r2SCAN meta-GGA predicts that the (100) surface of SrLaAlSiO6 (F-43m) (remark: may be polar) has a surface energy of 1.7 J/m². r2SCAN meta-GGA gives Al3MoVSi (C2, #5) a largest atomic moment of 1.53 μB, a magnetisation of 0.00 T, a size of the spin polarisation at Fermi level of 0.00 % and a lead of parallel spins over the best other order of -102 meV per magnetic atom. r2SCAN meta-GGA gives Ni5Co3 (P-6m2, #187) a bulk modulus of 224 GPa. r2SCAN+rVV10 predicts that TaCu2RbTe4 (Ama2, #40) has a net magnetic moment of 0.0 μB per atom. r2SCAN meta-GGA gives NaSiSe2 (P2/c, #13) a volume of 26 Å³ per atom. r2SCAN meta-GGA predicts that Mo3Cr2O12 (Pbcn, #60) has a calculated band gap of 2.4 eV. r2SCAN meta-GGA gives In4Pd25Mo3 (Fm-3m, #225) a shear modulus of 52 GPa and a Young's modulus of 142 GPa. a search for hops corrected in HSE06 (with a learned potential, which alone relaxed some or all structures) predicts that V2TaO6 (P1, #1) has a migration barrier for interstitial H in all three directions, by HSE06 of 1.26 eV. r2SCAN meta-GGA gives PuY7B16 (P6/mmm, #191) a net magnetic moment of 0.0 μB per atom. r2SCAN+U gives Ba4Ni3CrP8O28 (P1, #1) a bulk modulus of 63 GPa. r2SCAN+rVV10 predicts that SnTe4 (I41/a) has a formation energy of 0.0 eV per atom. r2SCAN+rVV10 gives RhHg7Mg8Te16 (R3m, #160) a formation energy of -0.5 eV per atom. HSE06 hybrid DFT predicts that CuNaO2 (C2/m, #12) has a calculated band gap of 2.5 eV. r2SCAN meta-GGA gives Hf3Zn8Mg24Li4O40 (P1, #1) a volume of 10 Å³ per atom. r2SCAN meta-GGA gives hexagonal ZrO a formation energy of -2.9 eV per atom. r2SCAN meta-GGA predicts that the (210) In4Rh3RuNi4Mg4 surface (P-43m, #215) (spin polarisation off) has a surface energy of 1.7 J/m².